DFT results

Within HSE06, Er replacing W (ErW) in 2H-tungsten diselenide (chemical potentials referenced to the elemental phases) (remark: a hybrid suits this metal reservoir poorly; the guest's 4f shell is frozen; not checked against measurements) is found to have a formation energy with Fermi level in mid gap of -0.33 eV, a most stable charge with Fermi level in mid gap of -1 e, a formation energy with Fermi level at valence band top (charge 0) of 0.01 eV, a formation energy with Fermi level at valence band top (charge -1) of 0.42 eV, a formation energy with Fermi level at valence band top (charge -2) of 1.26 eV and a formation energy with Fermi level at valence band top (charge -3) of 2.70 eV.
Within r²SCAN ΔSCF on r²SCAN+rVV10 geometries, a Mo atom (in ClMoO2; bonded to 2 O and Cl, and to Si of the surface) of the adsorbed product of the step Si-H* + MoO2Cl2 → Si-MoO2Cl* + HCl on fully H-covered 4H-SiC(0001) (one adatom on each surface Si site) (adsorbed at a surface density of 1.02 × 10¹⁴ per cm²) (remark: not checked against measurements; the product may have lower forms; less sure, as electrons probably drifted into a level that the hole pulls down; less sure for a transition metal in a compound) is found to have a core-level Mo 3d5/2 binding-energy shift (relative to Mo bonded to 2 O and 2 Cl in gaseous MoO2Cl2) of -3.02 eV and a final-state (screening) part of the Mo 3d5/2 shift (relative to Mo bonded to 2 O and 2 Cl in gaseous MoO2Cl2) of -2.06 eV.
Within HSE06, the Ga–vacancy complex (GaSi–VSi) in silicon-I (total magnetization (μB): 1 for q = 0, 2 for q = -1) (remark: the spin is unsure) is found to have a mass-weighted displacement ΔQ between the charge states (0/-1) of 3.27 amu^½ Å and a largest displacement of an atom between the charge states (0/-1) of 0.22 Å.
Within LAK on r²SCAN geometries, an O atom (bonded to 3 Ga; 2.61 Å from the defect) at interstitial H (charge +1; as a hydroxyl; nearest metals Ga at 2.4 Å, Ga at 2.4 Å, Ga at 2.7 Å, Ga at 2.7 Å and Ga at 2.7 Å) in glassy Ga2O3 (remark: such values missed their lab check; a learned potential made the glass) is found to have a quadrupole coupling C_Q of ¹⁷O of 5.20 MHz.
Within rev-vdW-DF2, a bilayer of H-WSTe (S-W-Te from the bottom) on WSe2 in AbA AcA stacking (sites lettered from the bottom, anions in capitals, strained to a common lattice) (remark: not checked against measurements; sensitive to the choice of valence shells) is found to have an energy relative to AbA BaB stacking of 74.60 meV per unit cell and an interlayer spacing between the facing atomic planes of 3.660 Å.
the Σ37 (610)[001] symmetric tilt grain boundary in fcc Cu was studied in r²SCAN + Landauer transport (remark: this method missed its lab check), where its specific resistance equals 0.0933 fΩ m², its mean electron reflection probability equals 9.50 % and its Landauer conductance per area equals 1.018 ×10¹⁵ S/m².
A random O atom in amorphous InGaZnO4 with a low mass density of 4.75 g cm⁻³ (no defects introduced) was studied in r²SCAN with half a core hole (remark: such values missed their lab check; a learned potential made the glass), where its onset of the O K-edge absorption (where the cross-section reaches 0.25 Mb, with 1 eV broadening, calibrated to ZnO's measured peak, mean over 32 sites) equals 531.84 eV, its onset of the O K-edge absorption (where the cross-section reaches 0.25 Mb, with 1 eV broadening, calibrated to ZnO's measured peak, lowest of 32 sites) equals 531.04 eV, its onset of the O K-edge absorption (where the cross-section reaches 0.25 Mb, with 1 eV broadening, calibrated to ZnO's measured peak, highest of 32 sites) equals 532.85 eV, its scatter (1σ) of the onset of the O K-edge absorption (over 32 sites) equals 0.53 eV, its onset of the O K-edge absorption (where the cross-section reaches 0.25 Mb, with 1 eV broadening, calibrated to ZnO's measured peak, mean over the 4 sites where it's bonded to 2 Ga and 1 Zn) equals 532.64 eV and its onset of the O K-edge absorption (where the cross-section reaches 0.25 Mb, with 1 eV broadening, calibrated to ZnO's measured peak, mean over the 5 sites where it's bonded to 2 In and 1 Ga) equals 531.52 eV.
Within B2GP-PLYP-D3(BJ)//ωB97X-D3(BJ), gaseous RuO2(OH) (name: hydroxodioxoruthenium) is found to have an electronic energy of the quartet relative to the doublet of 0.94 eV.
Within transition-state theory on rev-vdW-DF2//r²SCAN+rVV10, the etch step (*O)3Si(OH) + HF(g) → (*O)2SiF(OH) + *OH (HF breaking the Si-O back bond) on amorphous SiO2 surface with an OH density of 4.1 nm⁻² (one Si at the site coordinated before the step to O at 1.60, 1.63, 1.64 and 1.64 Å, 1.45 nm² simulation cell) (remark: r2SCAN+rVV10 missed its lab check on barriers; a higher saddle may lie on the way; one patch of a glass that a learned potential made; one site of one small amorphous model; the surface is metastable, as it has a lower form) is found to have a log10 of the rate of crossing the barrier in s⁻¹ (from the gas at 1 Torr, per free site, 25 °C) of -9.3, a log10 of the rate of crossing the barrier in s⁻¹ (from the gas at 1 Torr, per free site, 250 °C) of -4.3, a log10 of the rate of crossing the barrier in s⁻¹ (from the gas at 1 Torr, per free site, 600 °C) of -1.6, a log10 of the rate constant of crossing the barrier in s⁻¹ (from the adsorbed state, 25 °C) of -7.9, a log10 of the rate constant of crossing the barrier in s⁻¹ (from the adsorbed state, 250 °C) of 0.7 and a log10 of the rate constant of crossing the barrier in s⁻¹ (from the adsorbed state, 600 °C) of 5.3.
The Ga–O complex (Ga_In–O_i) in c-indium oxide (charge 0, C1 symmetry, local vibrational mode: the only one, mainly a stretch of O-O) was studied in r2SCAN (remark: its lab check passed, but had no case like this), where its isotope shift of the harmonic wavenumber (¹⁸O in place of ¹⁶O at the defect's O) equals -25.9 cm-1 and its isotope shift of the harmonic wavenumber (¹⁸O in place of ¹⁶O at an O 1.49 Å from the defect's O) equals -24.7 cm-1.
The band of the bend of OH bonded to two Sn (the lower in wavenumber of 2 such; 6 modes per cell) on hydroxylated rutile SnO2(110), with 4.7 terminal OH and 4.7 bridging OH per nm² (1.3 nm² supercell) was studied in PBEsol (remark: not checked against measurements; rough, from few k-points), where its infrared intensity (per cell, summed over both in-plane directions) equals 1100 km/mol.
A substrate-free layer, 0.56 nm thick, parallel to the (001) plane of NiSi (nickel monosilicide) (No. 62) ([100] transport at 300 K, 8 atomic layers, two Si-terminated surfaces with an as-cut outer Si–Ni interlayer distance of 0.59 Å) was studied in RPBE on rescaled r²SCAN geometries (remark: not checked against measurements; a slightly lower magnetic state may exist), where its ballistic conductance per width (Fermi level shifted by -0.2 eV) equals 3.84 G₀/nm, its ballistic conductance per width (Fermi level shifted by -0.1 eV) equals 4.39 G₀/nm, its ballistic conductance per width (Fermi level shifted by +0.1 eV) equals 5.37 G₀/nm and its ballistic conductance per width (Fermi level shifted by +0.2 eV) equals 5.80 G₀/nm.
Within HSE06 ΔSCF on r²SCAN+rVV10 geometries, a C atom (in CH3AlCl; bonded to 3 H and Al) of the adsorbed product of the step O-H* + AlMe2Cl → O-AlMeCl* + CH4 on (0001)-oriented α-Al2O3 with its surface hydroxylated to 15.3 bridging OH per nm² (adsorbed at a surface density of 0.73 × 10¹⁴ per cm²) (remark: its lab check passed, but had no case like this; the product may have lower forms) is found to have a core-level C 1s binding energy (from the vacuum level of the adsorbate-free surface, calibrated to one measured line) of 287.23 eV.
Within r²SCAN-D4/SMD//B3LYP-D4, the aqueous cleavage of the Ge-H bond of GeH(GeH3)2-H (a cluster model of germanium) by HF with HCl (3 further explicit waters, etchant at 1 mol/L, its parts already together, direct path with no adduct) (remark: this method missed its lab check; ωB97M-V's barriers for Ge and SiGe are far above those from measured etch rates) is found to have a Gibbs energy barrier at 25 °C (largest rise from the reactants or any minimum reached first) of 108.5 kJ/mol and a log10 of the Eyring rate per bond in s⁻¹ (25 °C, 1 mol/L of preassociated etchant) of -6.2.
Within r²SCAN+rVV10, wurtzite Al0.75Sc0.25N with Y on 2.08% of the cation sites (stress-free, one quasi-random Al35Sc12YN48 cell) is found to have a mean Born effective charge of N (perpendicular to c) of -2.72 e and a mean Born effective charge of N (along c) of -2.87 e.
the TiN/o-Hf0.5Zr0.5O2/TiN stack in short circuit ((001)-oriented Pca2_1 film, Ti-terminated (111) electrodes) (8 cation planes thick, ordered alloy, at -2% biaxial strain, rock-salt TiN strained to fit the film, abrupt single-domain model, polarization counted from cubic fluorite, planes counted from the interface that the polarization points away from) was studied in r²SCAN+rVV10 (remark: not checked against measurements), where its mean cation Bader charge in cation plane 7 equals 2.62 e and its mean cation Bader charge in cation plane 8 equals 1.84 e.